When anatase TiO2 with 1 Ga for Ti and 1 Cl for O in 8 formula units (lowest arrangement found, stress-free, space group P1, the ideal anatase cell's axes a ≤ b) is calculated with r2SCAN+rVV10 (remark: this method missed its lab check), the soft-mode fraction of the ionic dielectric constant along c is 0.10.